DFT-PBEsol predicts that random substitution of zirconium by tantalum in zirconium mononitride (space group Fm-3m) (12.0 per 100 lattice sites, or 24% of the Zr sites) has a density ρ of 9.20 g cm⁻³ and a (V − V_perfect)/V_perfect at equal number of lattice sites (uncertainty ≥ 0.5 pp) of -3.1 %.
DFT (r2SCAN) predicts that amorphous Ga-Sn-Zn oxide (Ga:Sn:Zn = 1:2:4) (remark: a learned potential made the glass; this method missed its lab check) has a density of 5.86 g/cm³.
DFT-PBEsol gives random substitution of iridium by ruthenium in iridium (space group Fm-3m) (12.0 per 100 lattice sites) a density ρ of 21.5 g cm⁻³ and a (V − V_perfect)/V_perfect at equal number of lattice sites (uncertainty ≥ 0.5 pp) of -0.7 %.
r²SCAN+rVV10 predicts that tetragonal (P42/nmc) HfO2 with Sr on 3.12% of the cation sites and Mo on 3.12% of the cation sites (stress-free, one quasi-random Hf30SrMoO64 cell) (remark: the tetragonal cell is distorted, and is tetragonal only on average) has a density ρ of 10.172 g cm⁻³.
rev-vdW-DF2 gives solid Cu2(C6H6F9O3P)4(O2CCF3)2 (C6H6F9O3P has SMILES FC(F)(F)COP(OCC(F)(F)F)OCC(F)(F)F) (molecular crystal, space group P21/c, 2 formula units per primitive cell, an ordered model of a disordered crystal) a density ρ of 2.063 g cm⁻³, a length of the unique-axis lattice vector of 11.832 Å and a lowest optic mode frequency at the Brillouin-zone centre of 17 1/cm.
r²SCAN+rVV10 predicts that P21/c HfO2 with 12.5% of the cations replaced by Y and 6.25% by Mo (stress-free, one quasi-random Hf26Y4Mo2O64 cell) has a density ρ of 9.290 g cm⁻³ and an effective infrared-active mode frequency of 331 1/cm.
rev-vdW-DF2 gives solid Fe(C5H3BrI)(C5H5) (C5H3BrI has SMILES Brc1c[cH-]cc1I) (molecular crystal, space group P212121, 4 formula units per primitive cell) a density ρ of 2.519 g cm⁻³, a minimum cell length of 9.665 Å, a length of the second-longest crystallographic axis of 10.281 Å, a longest lattice parameter of 10.371 Å and a lowest optic mode frequency at the Brillouin-zone centre of 28 1/cm.
rev-vdW-DF2 predicts that solid Zn2(C9H20N3)2(hmds)2 (C9H20N3 has SMILES CCN(CC)C(=[N-])N(CC)CC) (molecular crystal, space group P-1, 2 formula units per primitive cell) has a density ρ of 1.195 g cm⁻³.